DFT (PBEsol) run on ordered Sn0.5Ge0.5S, two-dimensional (2D) nanosheet, with the lattice vectors of SnGeSe2 (remark: doubtful) finished: IP = 4.91 eV
GFN1-xTB (tight binding) run on ordered Si3.5Ge1.5C2 (R3m, rhombohedral) finished: volume = 16.3 Å³/atom
PET-OMat-S (machine-learned potential) run on NbPb2CGe2 (P3m1) finished: formation enthalpy = 0.67 eV per atom
DFT (PBEsol) run on ordered In0.5Al1.5O3 (R3, rhombohedral), +1.6% (0001) biaxial strain finished: volume = 9.7 Å³/atom
PET-MAD-S 1.6 (machine-learned potential) run on GeSi2 (C2/m, monoclinic), +1.5% (001) biaxial strain finished: volume = 21.4 Å³/atom
DFT (PBE) run on Hg5STe4 (R3m) finished: formation enthalpy = -0.14 eV per atom
DFT-LDA run on InScMn2O6 (P-3m1), -2.4% biaxial strain in the (0001) plane finished: net magnetization = 0.74 μB per atom
PET-OMat-S (machine-learned potential) run on NbMo3N4 (P2/m, monoclinic) finished: B0 = 332 GPa
Stillinger-Weber (force field) run on ordered CdSe0.5Te0.5 (P3m1, trigonal) finished: volume = 30.7 Å³/atom
rev-vdW-DF2 run on Sn2SH2 (C2/m, monoclinic) finished: volume = 18.9 Å³/atom
PBE+D3(BJ) run on LiAgCl2 (R-3m, rhombohedral), uniaxially strained by -3% along [0001] finished: hole conductivity effective mass (directional harmonic mean) = 1.013 mₑ, strain energy = 1.882 meV/atom, uniaxial stress σ (positive in tension) = -1.028 GPa
RPBE run on PbSi6C7 (R3m, rhombohedral), -1% (0001) biaxial strain finished: computed band-gap energy = 0.00 eV
rev-vdW-DF2 run on ordered MoTe1.75S0.25 (Cm, monoclinic) (remark: doubtful) finished: hole conductivity effective mass (directional harmonic mean) = 2.963 mₑ
DFT (PBEsol) run on LiBiTiSnO6 (R3, rhombohedral), uniaxially strained by +2.25% along [11-20] finished: volume = 12.0 Å³/atom
SCAN run on LaIn3 (Pm-3m, cubic) (remark: doubtful: it includes the strain energy of another functional's geometry) finished: formation enthalpy = -0.64 eV per atom; vs lab value: formation enthalpy -209 kJ/mol (AuCu3 type, 298 K, calorimetry)
r2SCAN meta-GGA run on Ge2Sn3SiN8 (Pm), -1.5% biaxial strain in the (100) plane finished: computed min. direct gap = 1.544 eV
MACE-MPA-0 (machine-learned potential) run on PbSnSSe (P4/mmm, tetragonal) finished: volume = 27.7 Å³/atom
DFT (PBE) run on Li5ZrP3 (C2/c) finished: D_calc = 2.261 g/cm³, mean NN distance = 2.538 angstrom, lattice parameter along the a axis = 13.29 angstrom, b-axis lattice constant = 6.029 angstrom, lattice parameter c = 8.466 angstrom, cell angle beta (conventional cell) = 108.7 deg
DFT-LDA run on ZrTa3Ge4 (Pmm2), on the lattice of ZrTa3Si4 finished: DOS near EF (about ±0.2 eV) = 0.491 states/eV per atom
EAM (force field) run on Fe7Co4Ni3 (Pm) finished: B0 = 141 GPa
DFT (PBEsol) run on iridium dioxide (P42/mnm, tetragonal), uniaxially strained by -1.5% along [001] finished: DOS near EF (about ±0.2 eV) = 0.466 states/eV per atom, strain energy = 3.867 meV/atom, uniaxial stress σ (positive in tension) = -7.596 GPa
DFT (PBEsol) run on ZrW2N3 (I4/mmm, tetragonal) finished: lowest q = 0 optical phonon frequency ν_opt (minus sign if imaginary) = -104.2 cm⁻¹
rev-vdW-DF2 run on Ge2Si5C5 (P3m1, trigonal) finished: volume = 13.6 Å³/atom
DFT (PBEsol) run on WReO6 (Pmma), +2% uniaxial strain along [100] finished: volume = 13.5 Å³/atom